DFT results

| compound | system | functional | remark | shift of the transition-state energy by the inhibitor, inhibited less uninhibited surface, each at its best site [eV] |
|---|---|---|---|---|
| amorphous Al$_{2}$O$_{3}$ with 7.2 OH/nm² | reaction O-H* + MoF6 → O-MoF5* + HF at a full inhibitor layer of acetic acid (bound by AcOH + OH* → C2H3O2* + H2O; 5.4 per nm²), 1.11 nm² cell | rev-vdW-DF2//r2SCAN+rVV10 | not checked against measurements; from a constrained structure, not a true saddle; its electronic state is in doubt; one patch of a glass that a learned potential made; the constraint may raise the top; the inhibitors move aside, over an unknown barrier; the reference layer relaxed to a lower form; the slab has a lower form; the true top may be higher | 2.97 |